Calculated properties

wurtzite beryllia, O monovacancy neighboring a F atom occupying an O lattice site, charge +1 | r2SCAN (remark: such values missed their lab check, which had only other elements) | initial-state Be 1s binding-energy shift from the perfect crystal (one atom 1.2 Å from the defect's centre): 1.26 eV | initial-state Be 1s binding-energy shift from the perfect crystal (one atom 1.9 Å from the defect's centre): 1.13 eV | initial-state Be 1s binding-energy shift from the perfect crystal (mean over 2 atoms 2.1 Å from the defect's centre): 0.86 eV | initial-state Be 1s binding-energy shift from the perfect crystal (mean over 2 atoms 2.7 Å from the defect's centre): 1.11 eV | initial-state Be 1s binding-energy shift from the perfect crystal (one atom 2.9 Å from the defect's centre): 0.71 eV